First-principles data

ωB97M-V//r2SCAN+rVV10 predicts that the etch reaction NiCl2(s) + CH3OH(g) → NiCl(OCH3)(g) + HCl(g) of NiCl2 in its bulk form (R-3m) (remark: only r2SCAN+rVV10 has a lab check's verdict) has an energy change of the overall reaction per etched atom of 3.35 eV. r²SCAN gives an Si2=N• dangling bond near the Si3N4/Si(111) interface (0.8 Å into the amorphous Si3N4 from interface 1, Fermi level at the VBM of Si, against H2 molecules) (remark: one site in one model; a nearby site is lower; a lower state of another sort isn't counted; not checked against measurements) a formation energy relative to the H-passivated site (q = +1) of 3.29 eV. HSE predicts that calcium incorporated on the zirconium sublattice in m-zirconium dioxide (with the pure elements as reservoirs) (remark: a hybrid suits this metal reservoir poorly; not checked against measurements) has a formation energy (E_F = E_g/2) of 3.90 eV, a most stable charge state with the Fermi level at midgap of -2 e, an E_form at the VBM (q = 0) of 6.61 eV and an E_form at the VBM (q = -2) of 9.17 eV. ωB97M-V//ωB97X-D3(BJ) gives the gas-phase dissociation NMe2⁺ → MeN=CH2 + H⁺ (parent molecule: dimethylaminyl radical) (remark: not checked against measurements; a ground state's spin is unsure; the ion is taken intact, though it has a lower isomer) a ΔE_diss(0 K) of 6.09 eV.